Relaxed structures from a DFT study of these cases:
- an O vacancy with added F near the interface of orthorhombic Hf0.5Zr0.5O2(100) on amorphous Al2O3
- an O vacancy near the interface of orthorhombic Hf0.5Zr0.5O2(100) on amorphous Al2O3

They can include metastable forms and reference structures, such as a clean host or a free molecule. Learned potentials proposed many of the starting structures, and made any amorphous part.

A periodic cell (Al54FHf25O180Zr25, charge -1), relaxed in r2SCAN:
285
Lattice="11.3069 0 0 0.0483 11.343 0 0 0 24.4208" pbc="T T T"
O 6.199 1.603 0.086
O 7.114 3.979 0.056
O 3.62 8.19 0.102
O 7.518 8.702 0.102
O 4.492 10.773 0.082
O 1.399 3.416 0.166
O 4.692 4.489 0.21
O 8.627 6.129 0.156
O 10.08 10.086 0.369
O 8.948 2.177 0.455
O 11.132 6.46 0.5
O 1.821 10.997 0.501
Zr 6.421 11.114 0.953
Zr 1.922 1.657 1.142
Zr 4.147 6.397 1.053
Zr 8.87 4.267 1.158
Zr 11.105 8.327 1.233
Hf 1.082 5.079 1.42
Hf 9.874 0.629 1.543
Hf 5.549 3.057 1.458
Hf 7.551 7.227 1.504
Hf 3.26 9.742 1.461
O 3.797 1.833 1.785
O 8.175 10.956 1.947
O 10.664 4.032 2.048
O 1.56 8.605 2.049
O 5.94 6.165 2.214
O 9.447 7.934 2.408
O 0.422 1.146 2.485
O 2.806 5.647 2.517
O 5.099 10.224 2.457
O 7.322 3.42 2.554
O 6.076 1.226 2.687
O 3.879 8.01 2.718
O 1.641 3.409 2.782
O 8.379 5.685 2.789
O 10.582 10.288 2.841
O 0.379 6.421 3.076
O 7.103 8.553 3.094
O 2.652 10.957 3.102
O 9.4 1.778 3.191
O 4.886 3.946 3.209
Zr 4.368 0.651 3.729
Zr 8.816 9.672 3.714
Zr 11.163 2.901 3.79
Zr 2.13 7.44 3.789
Zr 6.598 5.144 3.877
Hf 7.569 1.861 4.075
Hf 3.087 4.094 4.123
Hf 9.891 6.384 4.078
Hf 5.34 8.668 4.094
Hf 0.814 10.914 4.094
O 3.187 2.028 4.613
O 10.02 4.354 4.641
O 0.956 8.875 4.625
O 7.723 11.131 4.607
O 5.448 6.629 4.682
O 0.156 1.291 5.119
O 2.421 5.835 5.111
O 9.227 8.112 5.083
O 4.699 10.405 5.107
O 6.953 3.545 5.178
O 5.811 1.321 5.349
O 1.335 3.555 5.413
O 8.113 5.849 5.381
O 3.563 8.14 5.366
O 10.377 10.386 5.409
O 8.861 2.035 5.802
O 4.364 4.301 5.834
O 11.145 6.578 5.794
O 6.638 8.861 5.792
O 2.096 11.093 5.825
Zr 1.997 1.794 6.436
Zr 8.762 4.1 6.425
Zr 4.237 6.386 6.423
Zr 11.016 8.645 6.397
Zr 6.522 10.927 6.397
Hf 10.009 0.635 6.714
Hf 0.976 5.155 6.725
Hf 7.771 7.442 6.731
Hf 3.247 9.7 6.746
Hf 5.508 2.878 6.76
O 6.1 6.268 7.234
O 3.825 1.724 7.307
O 10.605 3.997 7.282
O 1.539 8.568 7.277
O 8.348 10.809 7.276
O 0.483 1.112 7.722
O 7.275 3.442 7.747
O 2.739 5.677 7.686
O 9.55 7.956 7.761
O 5.032 10.188 7.754
O 6.252 1.148 7.984
O 8.473 5.692 8.001
O 3.915 7.962 7.995
O 10.667 10.211 8.009
O 1.637 3.393 8.065
O 9.433 1.821 8.432
O 0.384 6.276 8.448
O 4.916 3.999 8.495
O 7.18 8.522 8.463
O 2.696 10.761 8.523
Zr 6.63 5.211 9.028
Zr 2.146 7.358 9.004
Zr 4.513 0.487 9.103
Zr 11.129 2.877 9.058
Zr 8.865 9.732 9.059
Hf 0.842 10.791 9.298
Hf 7.649 1.912 9.39
Hf 3.136 3.927 9.403
Hf 9.902 6.418 9.367
Hf 5.376 8.719 9.425
O 5.403 6.576 9.856
O 0.911 8.757 9.895
O 3.229 1.925 9.985
O 10.105 4.4 9.998
O 8.011 11.305 10.014
O 2.457 5.681 10.232
O 0.187 1.189 10.275
O 7.084 3.643 10.321
O 9.285 8.142 10.434
O 5.802 1.443 10.649
O 8.089 5.922 10.566
O 10.372 10.416 10.627
O 1.313 3.453 10.741
O 3.478 8.036 10.658
O 4.495 10.386 10.745
O 6.727 8.897 11.062
O 8.961 2.11 11.169
O 4.376 4.21 11.246
O 11.124 6.61 11.198
O 1.943 10.831 11.254
Zr 1.874 1.513 11.512
Zr 6.54 10.889 11.48
Zr 4.13 6.259 11.611
Zr 8.645 4.181 11.657
Zr 11.058 8.757 11.651
Hf 0.818 5.047 11.884
Hf 7.866 7.428 11.975
Hf 9.996 0.598 12.124
Hf 3.277 9.498 12.103
Hf 5.315 2.669 12.245
O 5.923 6.771 12.387
O 10.469 4.144 12.68
O 2.368 5.934 12.739
O 8.468 10.681 12.68
O 3.393 1.933 12.787
O 1.472 8.495 12.837
O 0.376 1.63 12.926
O 7.084 3.372 12.968
O 8.327 5.719 13.137
O 9.643 8.084 13.139
O 11.104 10.345 13.146
O 6.023 0.864 13.166
F 5.208 9.815 13.309
O 3.852 7.726 13.446
O 7.334 8.273 13.85
O 9.424 1.964 13.919
Al 10.962 2.961 13.939
O 1.362 3.879 13.916
O 2.893 10.398 13.937
Al 5.639 7.639 13.976
Al 2.118 7.149 14.068
Al 8.657 9.521 14.051
Al 2.857 2.873 14.187
O 4.391 3.752 14.169
Al 1.186 9.909 14.212
Al 7.915 2.709 14.351
O 0.306 6.377 14.509
Al 10.153 7.346 14.738
Al 6.36 0.314 14.794
Al 7.701 5.686 14.774
O 5.936 6.008 14.847
Al 4.145 9.886 15.12
Al 4.456 5.109 15.231
O 7.747 10.544 15.242
O 1.621 8.421 15.319
O 8.103 4.096 15.447
Al 0.952 4.947 15.411
O 2.765 5.81 15.375
O 10.023 9.038 15.41
O 6.96 1.793 15.463
O 5.233 8.472 15.522
O 2.287 2.113 15.571
O 10.808 3.842 15.609
O 0.773 10.963 15.657
O 8.903 6.593 15.753
O 5.043 11.281 15.804
Al 1.607 0.916 16.533
O 3.211 9.934 16.625
Al 10.992 9.956 16.591
Al 9.383 3.935 16.69
Al 8.185 10.288 16.933
O 4.427 4.856 16.984
Al 6.101 8.134 17.038
Al 2.184 8.624 16.994
Al 7.309 1.97 17.158
O 1.162 5.226 17.235
O 9.056 2.286 17.315
O 7.838 8.615 17.33
O 9.782 10.877 17.431
Al 2.915 5.657 17.486
O 6.632 6.442 17.451
Al 4.328 11.034 17.518
O 7.261 0.278 17.723
Al 8.552 6.869 17.668
O 0.417 1.358 17.784
O 3.1 7.376 17.788
O 0.694 9.175 17.83
O 2.777 0.683 17.86
O 6.436 3.201 17.89
Al 5.93 4.837 17.923
O 5.348 9.437 17.942
O 8.997 5.064 17.997
Al 10.054 1.141 18.287
O 10.318 7.155 18.263
Al 0.208 5.861 18.596
O 5.05 0.327 19.016
Al 1.621 1.105 19.18
O 3.105 5.357 19.315
Al 11.331 8.34 19.313
Al 6.881 0.126 19.441
O 1.21 7.013 19.483
Al 5.005 9.229 19.628
O 1.674 2.864 19.743
O 5.845 4.932 19.686
O 7.981 6.81 19.72
O 10.201 2.157 19.795
O 10.855 4.763 19.798
Al 3.056 7.247 19.769
O 3.222 9.213 19.846
O 8.822 0.214 19.917
O 4.998 7.488 19.866
Al 9.041 5.149 19.963
O 0.518 11.196 19.987
O 9.811 8.918 20.137
O 4.446 2.839 20.347
O 8.107 3.722 20.317
Al 3.054 3.892 20.252
Al 6.307 6.457 20.34
O 6.826 1.631 20.366
Al 0.09 3.231 20.426
O 6.431 10.041 20.351
O 2.741 0.558 20.512
Al 4.416 1.088 20.458
Al 6.271 3.377 20.496
Al 8.604 2.009 20.629
Al 2.046 10.25 20.748
Al 10.245 10.601 20.658
O 0.812 8.948 20.97
Al 8.901 7.706 21.151
O 9.31 6 21.575
O 3.034 7.185 21.797
O 2.52 4.31 21.94
O 4.989 0.303 21.963
O 7.734 8.718 22.035
O 0.227 2.775 22.128
O 6.413 6.26 22.076
Al 6.319 10.317 22.107
O 6.244 3.514 22.299
O 8.751 2.066 22.389
O 0.465 6.358 22.431
Al 0.271 8.115 22.41
O 2.776 10.108 22.413
O 10.278 10.593 22.405
O 5.291 8.904 22.534
Al 2.127 5.915 22.646
Al 3.589 8.566 22.801
Al 1.801 2.996 22.924
O 9.865 8.003 22.889
Al 3.634 0.146 23.116
Al 6.584 7.792 23.109
Al 10.057 6.006 23.299
O 2.74 1.616 23.38
Al 7.327 2.493 23.425
Al 10.189 2.477 23.414
Al 6.052 4.983 23.408
Al 8.842 9.598 23.41
O 7.438 10.891 23.371
O 10.031 4.229 23.768
O 0.816 8.948 23.822
Al 0.248 10.69 23.818
O 11.142 1.11 24.23
O 5.92 6.696 24.328
O 2.417 5.85 24.37

A periodic cell (Al54FHf25O180Zr25, charge -1), relaxed in r2SCAN:
285
Lattice="11.3069 0 0 0.0483 11.343 0 0 0 24.4208" pbc="T T T"
O 6.194 1.597 0.087
O 7.107 3.973 0.059
O 3.612 8.184 0.105
O 7.514 8.697 0.104
O 4.487 10.765 0.086
O 1.392 3.413 0.163
O 4.685 4.483 0.212
O 8.618 6.126 0.15
O 10.073 10.084 0.369
O 8.944 2.173 0.458
O 11.125 6.457 0.501
O 1.819 10.994 0.499
Zr 6.413 11.108 0.959
Zr 1.912 1.654 1.142
Zr 4.139 6.391 1.058
Zr 8.864 4.263 1.157
Zr 11.095 8.324 1.234
Hf 1.074 5.074 1.42
Hf 9.865 0.623 1.545
Hf 5.54 3.049 1.459
Hf 7.545 7.22 1.505
Hf 3.252 9.736 1.464
O 3.789 1.824 1.783
O 10.656 4.025 2.048
O 8.167 10.948 1.955
O 1.548 8.603 2.055
O 5.935 6.153 2.212
O 9.439 7.927 2.406
O 0.411 1.135 2.482
O 2.797 5.639 2.518
O 5.089 10.216 2.46
O 7.314 3.41 2.556
O 6.065 1.217 2.691
O 3.867 8.003 2.721
O 1.633 3.395 2.776
O 8.375 5.676 2.783
O 10.572 10.277 2.84
O 0.374 6.411 3.078
O 7.093 8.543 3.096
O 2.639 10.948 3.105
O 9.389 1.766 3.195
O 4.876 3.935 3.21
Zr 4.354 0.643 3.733
Zr 8.808 9.663 3.717
Zr 11.157 2.883 3.79
Zr 2.114 7.442 3.796
Zr 6.595 5.127 3.87
Hf 7.559 1.845 4.082
Hf 3.074 4.084 4.118
Hf 9.892 6.366 4.079
Hf 5.331 8.659 4.097
Hf 0.8 10.902 4.097
O 3.17 2.017 4.612
O 10.017 4.334 4.641
O 0.939 8.871 4.64
O 7.706 11.115 4.621
O 5.445 6.62 4.676
O 0.141 1.276 5.12
O 2.41 5.828 5.112
O 9.214 8.091 5.078
O 4.682 10.394 5.105
O 6.938 3.529 5.178
O 5.793 1.31 5.356
O 1.323 3.547 5.408
O 8.114 5.811 5.362
O 3.553 8.129 5.366
O 10.335 10.374 5.407
O 8.838 2.006 5.813
O 4.338 4.283 5.831
O 11.13 6.569 5.8
O 6.629 8.851 5.8
O 2.08 11.089 5.824
Zr 1.97 1.788 6.432
Zr 8.763 4.069 6.427
Zr 4.23 6.368 6.413
Zr 10.974 8.652 6.431
Zr 6.501 10.916 6.399
Hf 9.981 0.595 6.75
Hf 0.97 5.152 6.72
Hf 7.772 7.393 6.691
Hf 3.218 9.693 6.741
Hf 5.502 2.881 6.756
O 6.091 6.188 7.193
O 3.812 1.707 7.306
O 10.61 3.993 7.281
O 1.524 8.571 7.287
O 8.288 10.811 7.349
O 0.456 1.109 7.712
O 7.266 3.434 7.748
O 2.74 5.657 7.692
O 5 10.18 7.746
O 9.505 7.944 7.757
O 6.223 1.167 8.003
O 8.481 5.662 7.983
O 3.915 7.95 7.989
O 10.626 10.2 8.002
O 1.633 3.379 8.063
O 9.417 1.847 8.431
O 0.392 6.29 8.438
O 7.12 8.33 8.433
O 4.913 3.982 8.498
O 2.684 10.776 8.522
Zr 6.632 5.217 9.012
Zr 2.149 7.356 9.003
Zr 4.493 0.513 9.07
Zr 11.116 2.881 9.063
Zr 8.567 9.684 9.156
Hf 9.904 6.434 9.346
Hf 0.787 10.763 9.265
Hf 7.648 1.938 9.406
Hf 3.128 3.943 9.385
Hf 5.38 8.703 9.393
O 5.382 6.562 9.838
O 0.956 8.763 9.909
O 3.248 1.933 9.981
O 10.124 4.428 9.994
O 8.119 0.088 10.231
O 0.203 1.175 10.249
O 2.472 5.691 10.238
O 7.079 3.65 10.323
O 9.34 8.123 10.441
O 5.81 1.414 10.647
O 8.089 5.936 10.551
O 1.32 3.456 10.726
O 3.508 8.047 10.662
O 4.602 10.351 10.68
O 10.416 10.399 10.659
O 6.926 8.945 10.953
O 9.037 2.207 11.165
O 11.158 6.616 11.191
O 4.389 4.216 11.251
O 2.019 10.847 11.262
Zr 1.863 1.515 11.504
Zr 6.593 10.903 11.493
Zr 4.142 6.268 11.612
Zr 8.662 4.203 11.651
Zr 11.088 8.758 11.656
Hf 0.829 5.052 11.874
Hf 7.924 7.433 11.977
Hf 9.967 0.582 12.063
Hf 3.318 9.511 12.087
Hf 5.305 2.679 12.236
O 5.942 6.874 12.331
O 10.476 4.188 12.688
O 2.375 5.938 12.738
O 8.468 10.689 12.729
O 3.385 1.945 12.779
O 1.517 8.523 12.838
O 0.356 1.647 12.886
O 7.073 3.362 12.957
O 8.319 5.723 13.138
F 5.286 9.715 13.12
O 6.005 0.828 13.168
O 9.676 8.09 13.153
O 11.13 10.362 13.151
O 3.861 7.714 13.447
O 9.414 1.993 13.924
Al 10.95 2.971 13.921
O 1.363 3.881 13.915
Al 5.651 7.694 13.94
O 7.371 8.271 13.862
O 2.959 10.392 13.944
Al 2.138 7.157 14.068
Al 8.676 9.526 14.082
Al 2.862 2.89 14.18
O 4.402 3.763 14.155
Al 1.222 9.928 14.2
Al 7.909 2.732 14.353
O 0.329 6.402 14.527
Al 6.36 0.319 14.81
Al 7.698 5.722 14.776
O 5.93 6.045 14.807
Al 10.175 7.361 14.754
Al 4.468 5.129 15.213
Al 4.114 9.888 15.197
O 1.665 8.442 15.319
O 7.743 10.547 15.265
O 8.08 4.123 15.448
Al 0.956 4.952 15.407
O 2.774 5.811 15.373
O 10.035 9.054 15.425
O 6.954 1.806 15.464
O 5.249 8.514 15.503
O 2.311 2.126 15.568
O 10.801 3.862 15.6
O 0.807 10.976 15.658
O 8.918 6.603 15.757
O 5.037 11.288 15.818
Al 1.625 0.94 16.537
Al 11.008 9.984 16.59
Al 9.375 3.958 16.677
O 3.201 9.948 16.691
O 4.446 4.867 16.968
Al 6.116 8.151 17.027
Al 2.178 8.62 17.013
Al 8.193 10.3 16.951
Al 7.311 1.979 17.159
O 1.171 5.225 17.233
O 9.059 2.304 17.302
O 7.851 8.624 17.336
O 6.638 6.453 17.429
O 9.793 10.9 17.431
Al 2.927 5.654 17.477
Al 4.334 11.059 17.546
O 7.267 0.291 17.736
Al 8.557 6.876 17.673
O 0.429 1.373 17.782
O 3.108 7.373 17.785
O 0.685 9.175 17.83
O 2.794 0.724 17.867
O 6.435 3.203 17.898
Al 5.942 4.844 17.916
O 5.361 9.444 17.942
O 8.984 5.069 17.997
Al 10.065 1.169 18.269
O 10.323 7.148 18.27
Al 0.22 5.858 18.597
O 5.057 0.331 19.034
Al 1.627 1.112 19.187
O 3.11 5.354 19.309
Al 11.33 8.338 19.317
Al 6.889 0.128 19.457
O 1.218 7.015 19.48
Al 5.008 9.229 19.627
O 5.853 4.939 19.68
O 7.978 6.816 19.716
O 10.197 2.153 19.791
O 1.671 2.866 19.75
O 10.854 4.76 19.792
Al 3.062 7.244 19.77
O 3.224 9.214 19.842
O 8.809 0.209 19.94
O 4.999 7.488 19.866
Al 9.04 5.151 19.959
O 0.522 11.198 19.985
O 9.81 8.919 20.136
O 4.446 2.844 20.35
O 8.11 3.721 20.318
Al 3.053 3.894 20.253
Al 6.308 6.46 20.344
O 6.821 1.635 20.376
Al 0.085 3.229 20.428
O 6.429 10.04 20.358
O 2.745 0.557 20.515
Al 4.42 1.094 20.474
Al 6.272 3.382 20.493
Al 8.601 2.006 20.634
Al 2.047 10.248 20.749
Al 10.245 10.604 20.658
O 0.812 8.947 20.97
Al 8.899 7.708 21.151
O 9.31 6.002 21.57
O 3.034 7.181 21.797
O 2.515 4.31 21.94
O 4.988 0.302 21.974
O 7.731 8.714 22.037
O 0.221 2.772 22.128
O 6.414 6.257 22.078
Al 6.315 10.314 22.113
O 6.242 3.516 22.298
O 8.747 2.065 22.393
O 0.462 6.359 22.43
Al 0.268 8.116 22.412
O 2.775 10.103 22.414
O 10.282 10.59 22.405
O 5.289 8.9 22.538
Al 2.123 5.914 22.647
Al 3.587 8.562 22.804
Al 1.796 2.994 22.922
O 9.862 8.002 22.889
Al 3.628 0.141 23.123
Al 6.582 7.787 23.113
Al 10.052 6.004 23.299
O 2.735 1.613 23.378
Al 7.319 2.489 23.425
Al 10.185 2.474 23.418
Al 6.047 4.98 23.411
Al 8.837 9.595 23.411
O 7.436 10.887 23.376
O 10.027 4.227 23.767
O 0.812 8.946 23.825
Al 0.244 10.688 23.82
O 11.138 1.107 24.232
O 5.91 6.692 24.328
O 2.411 5.846 24.372

A periodic cell (Al54FHf25O180Zr25, net moment 1 μB), relaxed in r2SCAN:
285
Lattice="11.3069 0 0 0.0483 11.343 0 0 0 24.4208" pbc="T T T"
O 6.203 1.593 0.089
O 7.108 3.97 0.06
O 3.617 8.185 0.105
O 7.51 8.707 0.113
O 4.486 10.771 0.09
O 1.39 3.413 0.164
O 4.689 4.484 0.214
O 8.62 6.13 0.155
O 10.075 10.089 0.37
O 8.953 2.179 0.465
O 11.127 6.456 0.511
O 1.814 10.993 0.508
Zr 6.421 11.098 0.941
Zr 4.141 6.392 1.047
Zr 1.911 1.653 1.136
Zr 8.864 4.268 1.146
Zr 11.095 8.33 1.221
Hf 1.075 5.074 1.413
Hf 9.867 0.626 1.536
Hf 5.541 3.046 1.452
Hf 7.543 7.225 1.499
Hf 3.25 9.736 1.456
O 3.788 1.827 1.791
O 8.169 10.951 1.955
O 10.652 4.033 2.054
O 1.545 8.6 2.055
O 5.925 6.176 2.223
O 9.441 7.929 2.412
O 0.407 1.145 2.485
O 2.795 5.646 2.523
O 5.089 10.216 2.462
O 7.309 3.418 2.561
O 6.065 1.22 2.691
O 3.863 8.006 2.725
O 1.629 3.404 2.777
O 8.367 5.681 2.789
O 10.575 10.28 2.84
O 0.371 6.404 3.096
O 7.095 8.546 3.104
O 2.639 10.952 3.103
O 9.386 1.77 3.199
O 4.873 3.943 3.21
Zr 4.347 0.654 3.713
Zr 8.806 9.671 3.703
Zr 11.141 2.904 3.775
Zr 2.112 7.437 3.784
Zr 6.586 5.141 3.862
Hf 7.552 1.858 4.065
Hf 3.069 4.097 4.108
Hf 9.877 6.384 4.07
Hf 5.326 8.665 4.082
Hf 0.8 10.91 4.082
O 3.162 2.033 4.607
O 9.988 4.35 4.644
O 0.937 8.87 4.633
O 7.71 11.128 4.608
O 5.434 6.625 4.692
O 0.138 1.29 5.116
O 2.405 5.835 5.13
O 9.21 8.11 5.09
O 4.683 10.402 5.103
O 6.932 3.547 5.187
O 5.794 1.321 5.353
O 1.302 3.565 5.4
O 8.087 5.853 5.382
O 3.549 8.138 5.371
O 10.357 10.384 5.411
O 8.834 2.037 5.815
O 4.343 4.306 5.834
O 11.118 6.574 5.809
O 6.617 8.857 5.808
O 2.08 11.094 5.814
Zr 1.943 1.801 6.398
Zr 8.74 4.102 6.41
Zr 4.226 6.379 6.407
Zr 11.002 8.644 6.391
Zr 6.504 10.921 6.378
Hf 9.973 0.63 6.705
Hf 5.499 2.893 6.737
Hf 0.96 5.155 6.724
Hf 7.762 7.438 6.721
Hf 3.25 9.712 6.725
O 3.786 1.733 7.264
O 10.576 3.989 7.28
O 6.081 6.277 7.258
O 1.533 8.578 7.281
O 8.321 10.821 7.285
O 0.442 1.128 7.72
O 2.731 5.669 7.72
O 7.265 3.424 7.772
O 9.526 7.966 7.772
O 5.041 10.216 7.757
O 6.156 1.166 8.009
O 1.602 3.407 8.048
O 8.451 5.691 7.997
O 3.898 7.966 7.993
O 10.66 10.216 8.009
O 9.387 1.76 8.476
O 4.897 3.993 8.483
O 0.363 6.293 8.456
O 7.174 8.53 8.488
O 2.663 10.83 8.467
Zr 4.385 0.611 9.016
Zr 11.092 2.885 9.044
Zr 6.634 5.159 9.025
Zr 2.109 7.396 9.006
Zr 8.866 9.74 9.067
Hf 0.812 10.857 9.281
Hf 7.599 1.848 9.426
Hf 3.093 4.034 9.36
Hf 9.874 6.412 9.368
Hf 5.376 8.601 9.375
O 5.388 6.555 9.833
O 3.163 1.989 9.895
O 0.932 8.834 9.921
O 7.661 11.143 9.939
O 10.032 4.374 9.971
O 0.18 1.226 10.286
O 2.421 5.75 10.257
O 7.008 3.586 10.373
O 9.262 8.141 10.439
O 4.676 10.343 10.392
O 8.062 5.892 10.567
O 3.526 8.064 10.629
O 10.301 10.459 10.627
O 5.702 1.377 10.682
O 1.292 3.524 10.726
O 6.624 8.863 11.14
O 8.877 2.001 11.168
O 4.338 4.245 11.21
O 11.121 6.626 11.196
O 2.06 10.963 11.163
Zr 1.855 1.626 11.511
Zr 4.157 6.297 11.617
Zr 8.646 4.165 11.672
Zr 11.055 8.779 11.661
Zr 6.461 10.891 11.692
Hf 0.854 5.107 11.921
Hf 7.861 7.412 11.985
Hf 3.326 9.611 11.951
Hf 9.989 0.604 12.21
Hf 5.356 2.756 12.208
O 5.963 6.651 12.417
O 10.496 4.123 12.635
O 3.418 1.972 12.73
O 8.447 10.662 12.734
O 2.435 5.981 12.753
O 1.537 8.546 12.792
O 0.396 1.641 12.945
O 7.11 3.441 12.988
O 8.405 5.717 13.129
O 9.656 8.099 13.135
O 11.178 10.367 13.109
O 6.124 1.01 13.192
O 3.963 7.837 13.369
F 5.636 10.09 13.808
O 9.432 1.972 13.89
Al 10.981 2.987 13.941
O 1.4 3.898 13.887
O 7.354 8.205 13.873
O 3.028 10.385 13.882
Al 2.202 7.209 14.046
Al 5.672 7.568 14.021
O 4.428 3.75 14.142
Al 8.649 9.481 14.108
Al 2.894 2.874 14.168
Al 1.296 9.926 14.18
Al 7.893 2.669 14.352
O 0.35 6.386 14.453
Al 10.189 7.336 14.726
Al 6.356 0.246 14.803
Al 7.751 5.653 14.764
O 5.982 5.953 14.866
Al 4.236 9.899 15.148
Al 4.49 5.081 15.244
O 2.82 5.832 15.348
O 1.686 8.436 15.29
O 7.796 10.524 15.296
O 8.138 4.063 15.433
Al 1 4.975 15.392
O 10.064 9.024 15.397
O 6.995 1.735 15.48
O 2.313 2.107 15.539
O 10.843 3.862 15.587
O 5.22 8.388 15.568
O 0.826 10.962 15.625
O 8.946 6.571 15.742
O 5.069 11.325 15.899
Al 1.653 0.913 16.526
O 3.239 9.946 16.621
Al 11.034 9.958 16.566
Al 9.412 3.923 16.681
O 4.442 4.828 16.992
Al 2.228 8.623 16.984
Al 8.215 10.271 16.982
Al 6.118 8.109 17.074
Al 7.338 1.942 17.166
O 1.196 5.243 17.215
O 9.091 2.272 17.298
O 7.864 8.59 17.345
O 9.828 10.861 17.441
Al 2.948 5.656 17.504
O 6.659 6.417 17.461
Al 4.348 11.04 17.547
Al 8.577 6.852 17.666
O 7.303 0.265 17.767
O 0.45 1.36 17.765
O 3.13 7.375 17.792
O 0.725 9.159 17.804
O 2.803 0.694 17.871
O 6.469 3.182 17.893
Al 5.956 4.813 17.926
O 9.024 5.049 17.989
O 5.374 9.428 17.957
Al 10.094 1.139 18.269
O 10.339 7.146 18.257
Al 0.232 5.856 18.59
O 5.066 0.304 19.051
Al 1.637 1.104 19.181
O 3.12 5.354 19.323
Al 0.043 8.337 19.3
Al 6.902 0.115 19.474
O 1.229 7.01 19.48
Al 5.022 9.228 19.639
O 1.685 2.861 19.745
O 5.86 4.919 19.687
O 7.996 6.794 19.722
O 10.215 2.14 19.786
O 10.874 4.758 19.792
Al 3.072 7.248 19.775
O 5.013 7.483 19.873
O 3.238 9.21 19.855
O 8.825 0.197 19.958
Al 9.059 5.138 19.962
O 0.529 11.188 19.973
O 9.828 8.903 20.136
O 8.126 3.71 20.322
Al 3.067 3.886 20.256
Al 6.319 6.444 20.339
O 6.836 1.624 20.388
O 4.457 2.834 20.351
Al 0.098 3.222 20.421
O 6.448 10.026 20.374
O 2.747 0.558 20.525
Al 4.425 1.086 20.473
Al 6.286 3.367 20.497
Al 8.62 1.992 20.634
Al 2.056 10.247 20.748
Al 10.259 10.589 20.657
O 0.824 8.945 20.969
Al 8.91 7.696 21.145
O 9.325 5.994 21.576
O 3.044 7.179 21.802
O 2.528 4.305 21.944
O 4.994 0.302 21.98
O 7.749 8.701 22.047
O 0.227 2.774 22.127
O 6.417 6.252 22.079
Al 6.318 10.317 22.118
O 6.247 3.51 22.3
O 8.757 2.062 22.398
O 0.472 6.358 22.439
Al 0.278 8.116 22.409
O 2.778 10.104 22.421
O 10.293 10.579 22.406
O 5.297 8.902 22.548
Al 2.132 5.91 22.643
Al 3.594 8.563 22.8
Al 1.801 2.994 22.921
O 9.876 7.995 22.906
Al 3.631 0.144 23.119
Al 6.587 7.783 23.108
Al 10.062 6.008 23.295
O 2.736 1.612 23.392
Al 7.322 2.486 23.417
Al 10.194 2.478 23.414
Al 6.052 4.977 23.404
Al 8.846 9.589 23.404
O 7.444 10.887 23.377
O 10.034 4.231 23.774
O 0.819 8.946 23.828
Al 0.248 10.688 23.815
O 11.143 1.108 24.231
O 5.919 6.69 24.332
O 2.414 5.844 24.373
